{"formula": "LuCuOS", "sg": "P4/nmm", "xc": "DFT-r2SCAN", "nearest-neighbour Lu–O distance [Å]": 2.18, "nearest-neighbour Cu–S distance [Å]": 2.39}
{"formula": "lithium manganese bromide Li3MnBr6", "sg": "P21/c, no. 14", "xc": "r²SCAN+U+rVV10", "nearest-neighbour Mn–Br distance [Å]": 2.47, "nearest-neighbour Li–Br distance [Å]": 2.56}
{"formula": "intermetallic La4In3", "sg": "R-3, no. 148", "xc": "DFT-r2SCAN", "nearest-neighbour spacing d(La–La) [Å]": 3.18, "nearest-neighbour La–In distance [Å]": 3.29}
{"formula": "intermetallic Ca2CuAg", "sg": "Amm2, no. 38", "xc": "DFT-r2SCAN", "nearest-neighbour Cu–Ag distance [Å]": 2.64, "nearest-neighbour Ca–Ag distance [Å]": 3.08, "nearest-neighbour Ca–Cu distance [Å]": 3.09}
{"formula": "potassium actinium bismuth sulfide K3Ac2BiS6", "sg": "C2/m, no. 12", "xc": "r²SCAN+rVV10", "nearest-neighbour Bi–S distance [Å]": 2.87, "nearest-neighbour Ac–S distance [Å]": 2.98, "nearest-neighbour K–S distance [Å]": 3.19}
{"formula": "cesium bismuth double molybdate", "sg": "P-3, no. 147", "xc": "DFT-r2SCAN", "nearest-neighbour Mo–O distance [Å]": 1.72, "nearest-neighbour Bi–O distance [Å]": 2.32, "nearest-neighbour Cs–O distance [Å]": 3.27}
{"formula": "SrCaY2In4", "sg": "R-3m", "xc": "DFT-r2SCAN", "nearest-neighbour Ca–In distance [Å]": 3.28, "nearest-neighbour Y–In distance [Å]": 3.28, "nearest-neighbour Sr–In distance [Å]": 3.35}
{"formula": "intermetallic LaNi4In", "sg": "Cmmm, no. 65", "xc": "DFT-r2SCAN", "nearest-neighbour spacing d(Ni–Ni) [Å]": 2.48, "nearest-neighbour Ni–In distance [Å]": 2.59, "nearest-neighbour La–Ni distance [Å]": 2.76}